Computed values

Q: What does DD-PBE0 on HSE06 geometries give for the (Be_Ga–S_O) defect complex in monoclinic gallium(III) oxide (charge 0, spin 1/2, on the Ga site with 4 O at a mean 1.84 Å and the O site with 3 Ga at a mean 1.91 Å, about Cs symmetry, nucleus: Ga with 5 O at 1.93 to 2.11 Å and 1 S at 2.32 Å, 2.32 Å from the atom with the most spin, mean of 2 alike) (remark: this charge is never the stable one)?
A: The ⁶⁹Ga quadrupole coupling constant is -7.87 MHz and the site spin magnetisation (Voronoi-cell integration) is -0.002 electrons.

Task: estimate the HSE06 hybrid DFT result for a Rh_Ga center in wurtzite gallium(III) nitride [P6_3mc] (charge 0, spin 1, about C3v symmetry, nucleus: Ga with 4 N at 1.94 to 1.96 Å, 3.15 Å from the atom with the most spin, mean of 3 alike).
Answer: ⁶⁹Ga quadrupole coupling constant -3.18 MHz, asymmetry of the EFG tensor 0.72, site spin magnetisation (Voronoi-cell integration) 0.000 electrons, PAW-sphere s spin population of the atom -0.001 electrons, site-projected net spin of p character (PAW sphere) -0.002 electrons and atomic d spin population ρ_d (PAW sphere) 0.002 electrons